First-principles data

Si2GeSn [P-3m1, no. 164], neutral vacant silicon site (next to 3 Ge and 1 Si), relative to the pure elements, supercell of 32 atoms by r2SCAN -> formation energy 2.61 eV
NbMo2VS8 [Cm, no. 8], neutral vacant sulfur site (site 8 of 8), relative to the pure elements, supercell of 24 atoms by rVV10 -> formation energy 2.32 eV
CuPdV2 [P4/mmm, no. 123], neutral vacant copper site, relative to the pure elements, supercell of 32 atoms by PBEsol -> formation energy 2.04 eV
Au4Pd4Ba3 [I-42m, no. 121], neutral vacant barium site, relative to the pure elements, supercell of 33 atoms by PBEsol -> formation energy 3.50 eV
CaPt2AlGe [P4/nmm], neutral Ge-on-Al antisite, 30-atom cell, from the pure elements by r2SCAN -> formation energy 0.70 eV
InAl3Sb4 [I-42m], neutral Li interstitial, 32-atom cell, from the pure elements by PBEsol -> formation energy 0.11 eV
Al2BaSi2 [I4/mmm, no. 139], neutral vacant silicon site, relative to the pure elements, supercell of 25 atoms by LDA (remark: doubtful: it includes the strain energy of another functional's geometry) -> formation energy 1.17 eV
TaNb3Al12 [P2/m], neutral Nb-on-Al antisite (site 6 of 6), 32-atom cell, from the pure elements by r2SCAN -> formation energy 1.32 eV
W3Ta2S9Se [R3m, no. 160], neutral vacant tungsten site (site 1 of 3), relative to the pure elements, supercell of 45 atoms by rVV10 -> formation energy 4.47 eV
KSb2Se4 [P-1, no. 2], neutral vacant antimony site (3-fold site), relative to the pure elements, supercell of 28 atoms by LDA (remark: doubtful: it includes the strain energy of another functional's geometry) -> formation energy 2.10 eV
Sr2CaPbTe4 [P2/m], neutral Te vacancy (next to 1 Ca, 2 Pb and 3 Sr), 32-atom cell, from the pure elements by SevenNet-l3i5 (machine-learned potential) -> formation energy 1.97 eV
Al2In3N5 [R-3m, no. 166], neutral vacant nitrogen site (site 3 of 3), relative to the pure elements, supercell of 40 atoms by LDA (remark: doubtful: it includes the strain energy of another functional's geometry) -> formation energy 2.93 eV
MgHgS2 [R-3m], neutral S interstitial, 28-atom cell, from the pure elements by PBEsol -> formation energy 1.06 eV
GaAgSc2 [Fm-3m, no. 225], neutral silver on the scandium site, relative to the pure elements, supercell of 32 atoms by r²SCAN+rVV10 -> formation energy 1.19 eV
Hf4PtGa3 [Pmm2], neutral Ga-on-Pt antisite, 32-atom cell, from the pure elements by r2SCAN -> formation energy 1.21 eV
NbRuCoAl [P4mm], neutral Co-on-Ru antisite (next to 4 Al, 1 Co, 4 Nb and 5 Ru), 48-atom cell, from the pure elements by MACE-MPA-0 (machine-learned potential) (remark: not the ground state) -> formation energy 0.52 eV